DFT results

PBEsol gives W2Ga2Al7 (space group C2/m) an electronic density of states near the Fermi level (within about 0.4 eV) of 0.382 states/eV per atom, a modulus of rigidity (Hill average) of 48.12 GPa, a Hill-averaged Young's modulus of 127.4 GPa, a Poisson's ratio (Voigt–Reuss–Hill average) of 0.324, a polycrystalline longitudinal elastic wave velocity vl of 5.288 km s⁻¹ and a transverse sound velocity vt of the polycrystalline aggregate of 2.701 km s⁻¹. r2SCAN predicts that Cu substituting for Pd (CuPd) in Ti3Pd (space group Pm-3n) (site fraction 1/8) has an electronic density of states near the Fermi level (within about 0.4 eV) of 1.226 states/eV per atom. PBEsol predicts that Ba2CuO3 (space group C2/m) (remark: doubtful: it relaxed to a cell whose proportions differ from the given one's by over 8%) has an electronic density of states near the Fermi level (within about 0.4 eV) of 0.135 states/eV per atom. r2SCAN gives Hf substituting for Pu (HfPu) in PuIr2 (space group Fd-3m) (site fraction 1/8) an electronic density of states near the Fermi level (within about 0.4 eV) of 1.342 states/eV per atom, a spin polarisation near the Fermi level of 56.51 %, a net μ_spin per cell of 33.85 μB and a largest on-site spin moment of 5.030 μB. r2SCAN predicts that SnSi6CGe6 (space group P1) has an electronic density of states near the Fermi level (within about 0.4 eV) of 0.067 states/eV per atom. PBEsol predicts that Fe6CoPtNi4 (space group Cm) has an electronic density of states near the Fermi level (within about 0.4 eV) of 0.994 states/eV per atom, a spin polarisation near the Fermi level of -21.19 % and a largest on-site spin moment of 2.645 μB. r2SCAN+rVV10 gives a neutral missing Pt atom (VPt) (next to 3 Ga, 4 Pt and 4 Y) in Y2Pt3PdGa2 (space group P3m1) (32 atoms/cell) an electronic density of states near the Fermi level (within about 0.4 eV) of 0.486 states/eV per atom. HSE06 predicts that a neutral interstitial N atom (N_{i}) in MgAuCu2 (space group P4/mmm) (32 atoms/cell) has an electronic density of states near the Fermi level (within about 0.4 eV) of 0.253 states/eV per atom.